Simulation summary

HSEsol gives the (001) surface of Sb5Se8 in F-43m (17.5 Å film) (remark: doubtful: the cells may differ in a second way, such as a distortion that only some of them made, so their differences needn't come from the stated change) a DOS near EF (about ±0.2 eV) of 0.191 states/eV per atom. BEEF-vdW predicts that a neutral Co vacancy in MgCoNi2C in P4/mmm (30-atom cell, from the pure elements) (remark: doubtful: it includes the strain energy of another functional's geometry) has a formation enthalpy of 0.75 eV. PBEsol predicts that ordered Ga0.6Al0.4P0.2Sb0.8 in #160 has a volume of 27.1 A^3/atom. PET-OMat-S (machine-learned potential) gives the (100) surface of Sn5SSe4 in C2/m (12.1 Å film) (remark: doubtful: the cells may differ in a second way, such as a distortion that only some of them made, so their differences needn't come from the stated change) a surface energy σ of 0.17 J/m2.